DFT results

hybrid DFT (HSE06) predicts that CsNaB$_{10}$O$_{14}$(OH)$_{4}$ in Pc has a computed band gap E$_{g}$ of 7.7 eV.

hybrid DFT (HSE06) gives Zn$_{3}$BeTe$_{4}$ in P$\bar{4}$3m a computed band gap E$_{g}$ of 2.8 eV.

r²SCAN+rVV10 predicts that ThNiIn in P$\bar{6}$2m has a modulus of rigidity of 42.7 GPa and a Young's modulus of 113 GPa.

the RPA on the bulk modulus (on r²SCAN's orbitals) predicts that LaOsSi$_{2}$ in P2$_{1}$/m has a B$_{0}$ (RPA) of 136 GPa.

r²SCAN+rVV10 predicts that chalcopyrite CdSiP$_{2}$ has a magnetization M of 0.0 μB/atom.

HSEsol predicts that Cu2ZnSnTeSe3 in Cm (remark: the crystal is unstable) has a decomposition energy for Se(s) loss of 0.316 eV per Se atom.

rev-vdW-DF2 gives HfGeTe$_{4}$ in Cmc2$_{1}$ a ΔH$_{f}$ of -0.5 eV/atom.

revTPSS predicts that TiV$_{3}$ in P4/nmm has a crystal density of 5.94 g cm⁻³ and a DOS at E$_{F}$ of 1.68 per eV per atom.

r²SCAN+rVV10 predicts that 2H-PbI$_{2}$ in P$\bar{3}$m1 has a crystal density of 6.03 g cm⁻³, an energy relative to competing phases of -732 meV/atom and a cohesion energy of 2.74 eV/atom. In the lab, it shows a density of 6.16 g/cm³ (specific gravity) and a cohesive energy of 2.02 eV per atom (heats of formation).

DFT (r2SCAN) gives TaReSi in Ima2 a magnetization M of 0.0 μB/atom.

r²SCAN+rVV10 gives Ag$_{2}$InAlTe$_{4}$(211) surface in I$\bar{4}$ a surface energy per unit area of 0.5 J m⁻².

DFT (r2SCAN) predicts that LaMn$_{2}$GeN(100) surface in Cmcm has a surface energy per unit area of 1.4 J m⁻².